When Ti5Al (Cmmm) (+1.6% biaxial strain in the (001) plane) is calculated with WC, the calculated VBM–CBM gap is 0.00 eV. We ran PBEsol on CoNi3Se4 (P-43m) (-1.5% biaxial strain in the (110) plane, other dimensions held) and found that its density of states within about 0.2 eV of the Fermi energy is 0.784 states/eV per atom, its spin polarisation in the vicinity of the Fermi level is 28.00 %, its maximum atom-resolved spin moment is 0.924 μ_B, its M_orb for the most magnetic atomic species is 0.034 μ_B, its energy difference ΔE with respect to the unstrained lattice is 2.838 meV/atom and its average in-plane stress (tensile positive) is -1.678 GPa. We ran PBEsol on monoclinic Zr4Li (C2/m) and found that its E_f is 0.12 eV per atom. When monoclinic germanium disulphide (P21/c) is calculated with rev-vdW-DF2, the conduction-band effective mass is 0.66 m0. We ran r2SCAN+SOC on rhombohedral Nb2V2C3N (R-3m) and found that its V/N is 10.0 Å3/atom. We ran SevenNet-0 (machine-learned potential) on Fe7Al (Fm-3m) (remark: doubtful: the cell is unstable against strain in DFT) and found that its elastic stiffness constant C11 is 157.8 GPa, its elastic stiffness constant C12 is 159.9 GPa and its elastic stiffness constant C44 is 89.52 GPa. We ran PBEsol on Nb5Ni2 (I4/mmm) (at 8 GPa) and found that its V/N is 15.0 Å3/atom. When PtNi4Al5 (P4/m) is calculated with EAM (force field) (remark: doubtful: it relaxed to a cell whose proportions differ from the given one's by over 8%; without LO-TO splitting), the ω_max(Γ) is 316 cm^-1. When cubic FeZn6 (Fm-3m) (magnetic moments reversed on every other (111) plane) is calculated with r2SCAN, the V/N is 14.5 Å3/atom. We ran PBEsol on hexagonal YCoGe (P63/mmc) (constrained to the UCoGe lattice) and found that its net spin moment is 0.00 μB per atom. We ran r2SCAN on orthorhombic Zr2Cu3AgSi4 (C222) and found that its E_f is -0.39 eV per atom. When monoclinic Co2Cu3NiAl6 (Pm) (uniaxial strain ∥ [001]: +1.5%) is calculated with r2SCAN, the density of states within about 0.4 eV of the Fermi energy is 0.360 states/eV per atom, the energy difference ΔE with respect to the unstrained lattice is 1.788 meV/atom and the uniaxial stress (tension positive) is 3.365 GPa. We ran r2SCAN on monoclinic Ni8Sn3 (C2/m) and found that its density of states within about 0.4 eV of the Fermi energy is 0.879 states/eV per atom, its GH is 56.71 GPa, its Young's modulus (Voigt–Reuss–Hill average) is 153.7 GPa, its Poisson's ratio νH in the Hill approximation is 0.355, its longitudinal wave speed cL in a polycrystal is 5.108 km s⁻¹ and its vt (polycrystal) is 2.419 km s⁻¹. When tetragonal GeSn4S2Te3 (I4/mmm) is calculated with OFR2, the calculated VBM–CBM gap is 0.00 eV. When In4GaP4As (I-4m2) is calculated with r2SCAN, the V/N is 25.1 Å3/atom. We ran LDA on rhombohedral Au3AsS3Te (R3m) (constrained to the Ag3AsS3Te lattice) and found that its density of states within about 0.2 eV of the Fermi energy is 0.462 states/eV per atom. We ran PBEsol on tetragonal SrPdCuAsSb (P4/nmm) and found that its V/N is 20.4 Å3/atom. When tetragonal Zr2Ti4TaMoGe4 (I4mm) is calculated with optB88-vdW (remark: doubtful: it includes the strain energy of another functional's geometry), the E_f is -0.49 eV per atom. When tetragonal KAlSe2 (I-42d) (at 6 gigapascals) is calculated with LDA, the V/N is 22.7 Å3/atom. When rhombohedral Zr3CrSe6 (R-3) is calculated with HSE06, the calculated VBM–CBM gap is 0.00 eV. When Zn2SnAs3 (Cc) is calculated with LDA (remark: doubtful: it includes the strain energy of another functional's geometry), the E_f is 0.00 eV per atom. We ran vdW-DF2 on tetragonal FePtNiCu (I-4m2) and found that its V/N is 13.9 Å3/atom. We ran PBEsol on orthorhombic Co2PtNi (Pmma) (at 8 gigapascals) and found that its distance from nickel to the furthest atom in its first coordination sphere is 2.660 Å and its volume change is -3.006 %. When monoclinic C8H6Te2 (P21/c) is calculated with HSE06+D3(BJ) (remark: without LO-TO splitting), the ω_max(Γ) is 3242 cm^-1. We ran SevenNet-l3i5 (machine-learned potential) on orthorhombic YTiNi (Pnma) (remark: doubtful: it relaxed to a cell whose proportions differ from the given one's by over 8%) and found that its GH is 16.85 GPa, its Young's modulus (Voigt–Reuss–Hill average) is 47.65 GPa, its Poisson's ratio νH in the Hill approximation is 0.414, its longitudinal wave speed cL in a polycrystal is 4.544 km s⁻¹, its vt (polycrystal) is 1.739 km s⁻¹ and its Debye characteristic temperature from elastic data is 218.4 K. We ran r2SCAN on monoclinic Ti3Ni2AgAl15 (Cm) and found that its density of states within about 0.4 eV of the Fermi energy is 0.471 states/eV per atom. When B2 CoFe (Pm-3m) (+1.5% biaxial strain in the (110) plane) is calculated with PBEsol, the calculated VBM–CBM gap is 0.00 eV. When unstrained CoFe (phase not stated) is measured, the band gap is 0 eV (metallic, no gap). When monoclinic barium dicarbide (C2/c) is calculated with r2SCAN, the V/N is 23.3 Å3/atom. We ran r2SCAN on NiAl2Cu5 (Pmmm) and found that its calculated VBM–CBM gap is 0.00 eV. When monoclinic Fe2Se3O12 (P21/c) is calculated with LDA+U (remark: not the ground state), the calculated VBM–CBM gap is 1.45 eV. When trigonal MgZnMo2As4 (P-3m1) is calculated with MACE-MPA-0 (machine-learned potential) (remark: doubtful: it relaxed to a cell whose proportions differ from the given one's by over 8%), the V/N is 18.0 Å3/atom. When tetragonal calcium metastannate (P4/mbm) (constrained to the CaZrO3 lattice) is calculated with mBJ, the median photon energy of the optical transitions is 9.925 eV.